Calculated properties

With GGA-PBEsol, we obtain for the band of the antisymmetric N-H stretch of weakly hydrogen-bonded NH2 bonded to Si (one mode per cell) at the reacting site after the step N-H* + SiMe3(NMe2) → N-SiMe3* + HNMe2 on Si(100)-(2×1) with coadsorbed NH$_2$ and H (one pair per dimer, all NH$_2$ along one edge of the dimer row) (1.2 nm² cell) (remark: the product may have lower forms) a harmonic wavenumber of 3475 cm^-1.
Calculations on the band of the Hf-O stretch of OH bonded to Hf (the 3rd highest in wavenumber of 3 such; 2 modes per cell) at the reacting site before the step Hf-O-H* + ZrCl4 → Hf-O-ZrCl3* + HCl (earlier: HfCl4 binds at O-H and loses Cl as HCl, then H2O replaces the grafted group's Cl with OH, releasing HCl (three times)) on α-cristobalite SiO2(101) with 4.9 single silanols per nm² (1.6 nm² cell) with GGA-PBEsol (remark: such values missed their lab check in r2SCAN+rVV10) yield an intensity-weighted mean harmonic frequency of 532 cm^-1.
With r²SCAN, we obtain for Ge on Si's site next to Si on N's site in beta-Si3N4 (P63/m) (charge +3, Cs symmetry, local vibrational mode: the highest of 4, mainly a stretch of N-Si) (remark: may lie within the host's longitudinal optical band) a harmonic wavenumber of 1142 cm^-1 and a harmonic frequency with the defect's ²⁸Si replaced by ³⁰Si of 1137 cm^-1.